cubic Lu$_2$Ge$_2$O$_7$ by r2SCAN => computed least direct gap 4.46 eV
Gd$_3$O$_4$I in I$\bar{4}$m2 by BEEF-vdW (remark: the magnetic order is undecided) => net moment 0.9 μB/atom
Sr in 4 nm of Ga22In14N36 by HSE06 multiphonon and radiative capture coefficients in Shockley-Read-Hall statistics => log10 of the SRH lifetime -6.73 s
Y-Co compound Y$_2$Co in I4/mcm by r2SCAN => largest atomic moment 1.34 μB, magnetisation 0.00 T, size of the spin polarisation at Fermi level 0.0 %, lead of parallel spins over the best other order -60 meV per magnetic atom
barium uranium oxide BaUO$_4$ in R$\bar{3}$m by r2SCAN => net moment 0.0 μB/atom
scandium palladium hydride ScPd$_3$H in Pm$\bar{3}$m, (111) slab by r2SCAN+rVV10 => surface energy 1.4 J/m2
NH$_4$K$_3$I$_4$ in I$\bar{4}$3m by DD-RSH-CAM with spin-orbit coupling => computed band gap 5.8 eV
yttrium bromide YBr$_3$ in R$\bar{3}$ by r2SCAN+D4 => volume 35 Å³/atom
Al-doped 4H-SiC (10^17.9 cm⁻³) grown at 1200 °C with an anion share of 1 by HSE06 defect energies in mass action => log10 of the holes per cm³ 16.98, supersaturation -0.373 eV
Ba-Au-Sn compound BaAuSn in Pnma, (211) slab by r2SCAN (remark: perhaps lowered by a distortion) => surface energy 0.4 J/m2
WC on a 1.4 nm/0.7 nm HfO$_2$/SiO$_2$ gate dielectric (3 N in the O plane) by PBE => work of separation 6.41 J/m²
KSr5TaO8 in Immm by r2SCAN => computed band gap 2.8 eV